Simulation summary

intermetallic TiNiCo2 [P4/mmm, No. 123] / DFT-PBEsol / M_orb for the most magnetic atomic species 0.049 μ_B
intermetallic FeNi3 [I4/mmm, No. 139] / DFT (LDA) / M_orb for the most magnetic atomic species 0.065 μ_B
calcium cobalt antimonide CaCoSb2 [P4/nmm, No. 129], under an applied pressure of 4 GPa / DFT-r2SCAN (remark: doubtful) / M_orb for the most magnetic atomic species 0.044 μ_B
intermetallic Mn4Co3Ni [I4/mmm, No. 139] / rVV10 / M_orb for the most magnetic atomic species 0.019 μ_B / Voigt-Reuss-Hill Poisson ratio ν_VRH 0.276 / polycrystalline longitudinal sound velocity 6.289 km/s / vt (polycrystal) 3.499 km/s / elastic-constant Debye temperature TD 506.8 K
intermetallic TiFe2Al [P4/mmm, No. 123] / rVV10 / M_orb for the most magnetic atomic species 0.026 μ_B
TiPd2Co [P4/mmm], on the lattice of HfPd2Co / DFT-PBEsol / M_orb for the most magnetic atomic species 0.064 μ_B
intermetallic MnCo [Pm-3m, No. 221], ε_[001] = +4.5%, uniaxial / DFT-PBEsol / M_orb for the most magnetic atomic species 0.015 μ_B / E(ε) − E(0) 14.02 meV per atom / uniaxial stress σ (positive in tension) 8.797 GPa
intermetallic CoV [Pm-3m, No. 221], ε_[110] = +0.5%, uniaxial / DFT-PBEsol / M_orb for the most magnetic atomic species 0.037 μ_B / E(ε) − E(0) 0.139 meV per atom / uniaxial stress σ (positive in tension) 0.911 GPa
intermetallic MnPd2Co [I4/mmm, No. 139] / DFT-PBEsol / M_orb for the most magnetic atomic species 0.009 μ_B
L21 TaCo2Al, biaxial ε∥ = +2%, (110) plane / WC / M_orb for the most magnetic atomic species 0.058 μ_B / E(ε) − E(0) 12.32 meV per atom / avg. in-plane stress (+ = tension) 7.524 GPa
L12 Fe3Ga, ε_[111] = -0.75%, uniaxial / DFT-PBEsol / M_orb for the most magnetic atomic species 0.059 μ_B / E(ε) − E(0) 0.765 meV per atom / uniaxial stress σ (positive in tension) -2.479 GPa
face-centered cubic Ni, biaxial ε∥ = +1%, (110) plane / DFT (LDA) / M_orb for the most magnetic atomic species 0.046 μ_B / E(ε) − E(0) 2.787 meV per atom / avg. in-plane stress (+ = tension) 4.652 GPa
Tl2LiMnH6 [P-3m1] / DFT (LDA) / M_orb for the most magnetic atomic species 0.002 μ_B / Voigt-Reuss-Hill Poisson ratio ν_VRH 0.291 / polycrystalline longitudinal sound velocity 2.389 km/s / vt (polycrystal) 1.296 km/s / elastic-constant Debye temperature TD 195.0 K
intermetallic CoAu5 [P4/mmm, No. 123] / DFT-PBEsol / M_orb for the most magnetic atomic species 0.059 μ_B / Voigt-Reuss-Hill Poisson ratio ν_VRH 0.420 / polycrystalline longitudinal sound velocity 3.468 km/s / vt (polycrystal) 1.286 km/s / elastic-constant Debye temperature TD 172.6 K
intermetallic CrRh3 [Pm-3m, No. 221] / DFT-PBEsol / M_orb for the most magnetic atomic species -0.001 μ_B
CoNiCu [P3m1], at 4 GPa / DFT-PBEsol / M_orb for the most magnetic atomic species 0.065 μ_B